Simulation summary

Task: estimate the DFT (r2SCAN) result for Zr₂Zn₂In in Cmmm, No. 65.
Answer: crystal density 7.53 g/cm3, E_compound − E_competing phases -15 meV atom⁻¹, cohesive energy 3.76 eV atom⁻¹ and DOS at the Fermi level 0.45 per eV per atom

Task: estimate the r²SCAN+rVV10 result for Zr₅Al₃ in P6₃/mcm, No. 193.
Answer: net magnetization 0.00 Bohr magnetons per atom